Computed values

Formula & Symmetry & System & Functional & Result \\
\hline
WOS & Cmmm & - & vdW-DF-C09 & enthalpy of formation -1.34 eV atom⁻¹ \\
Y$_{6}$ScInN$_{8}$ (yttrium scandium indium nitride) & C2/m, #12 & +2% biaxial strain parallel to (001) & DFT-PBE & calculated electronic band gap 0.49 eV \\